{"formula": "CuGaSeS", "sg": "I2₁2₁2₁, #24", "xc": "r2SCAN", "remark": "signs depend on the cell's orientation", "electrooptic constant r41 [pm/V]": -2.68, "electrooptic constant r52 [pm/V]": -2.54, "electrooptic constant r63 [pm/V]": -2.41}